DFT results

compound  symmetry  case  functional  remark  result
Co$_{5}$Ga$_{3}$  Cmmm  -  PET-OMat-S (machine-learned potential)  -  ΔH$_{f}$ -0.18 eV/atom
AsOF  Cc  at 2 GPa  DD-RSH-CAM  -  calculated bandgap 7.33 eV
CdNiC2O6  R-3  -  PBEsol  doubtful  electron effective mass 7.20 m_e
TlPb$_{2}$F$_{5}$  I4/mmm  lattice fixed to that of CsPb$_{2}$F$_{5}$  r²SCAN+rVV10  -  calculated minimum vertical band gap 4.038 eV
ScPd$_{2}$Ga  Cmcm  -  HSE12s  -  calculated bandgap 0.00 eV
Sm$_{2}$CN$_{2}$O$_{2}$  P-3m1  -  HSE06  -  total magnetic moment per atom 1.43 Bohr magnetons per atom
trigonal K$_{2}$GeF$_{6}$  -  (0001) in-plane biaxial strain of +2.4%  MACE-MPA-0 (machine-learned potential)  -  strain energy per atom 2.834 meV atom⁻¹; average in-plane normal stress (+ tensile, − compressive) 1.199 GPa
LaCrC$_{2}$  Amm2  at 2 GPa  BLYP  -  calculated bandgap 0.00 eV
Ta$_{2}$W$_{3}$N$_{5}$  Amm2  (001) in-plane biaxial strain of +1%  PET-OMat-S (machine-learned potential)  -  V/N 10.8 A^3/atom
NiPS$_{3}$  C2/m  under uniaxial strain of +2% in the [100] direction  rev-vdW-DF2  -  V/N 18.3 A^3/atom
W2SSeTe2  P3m1  -  r²SCAN+D3(BJ)  -  V/N 22.2 A^3/atom
HfV  Pm-3m  parallel spin alignment  WC  -  density of states N(E) averaged over approximately E$_{F}$ ± 0.4 eV 1.815 states/eV per atom; spin polarization near the Fermi level -6.49 %; largest atomic spin magnetic moment 1.062 Bohr magnetons